DFT results

| Formula | Symmetry | Case | Method | Surface energy [J/m2] |
|---|---|---|---|---|
| hafnium zirconium oxide (HfZrO4) | I4_1/amd, tetragonal | (110) surface plane, 7.1 Å thick layer | r2SCAN | 1.42 |